{"compound": "Pd8Au2P", "space_group": "Immm", "method": "r2SCAN", "electronic density of states N(E_F) with SO coupling [per eV per atom]": 0.40}
{"compound": "tetragonal Au5 La8 Ru1", "space_group": "#82", "method": "r2SCAN", "La 5d partial density of states at the Fermi level per eV per La atom": 1.34, "La 4f partial density of states at the Fermi level per eV per La atom": 0.14, "Ru 4d partial density of states at the Fermi level per eV per Ru atom": 0.28, "Au 5d partial density of states at the Fermi level per eV per Au atom": 0.077}
{"compound": "hexagonal Ga1 O3 Sc1", "space_group": "#185", "method": "r2SCAN", "ratio of bulk to shear moduli (K/G)": 2.15, "longitudinal elastic wave velocity (v_l) [km s⁻¹]": 8.03, "shear-wave speed c_s [km s⁻¹]": 4.30, "mean sound velocity v_m [km s⁻¹]": 4.81, "Debye temperature [K]": 646, "lower limit of lattice thermal conductivity [W/(m·K)]": 1.9}
{"compound": "Mg2PaNpO8", "space_group": "Cmmm", "method": "r2SCAN", "formation energy from the elements [eV/atom]": -3.1}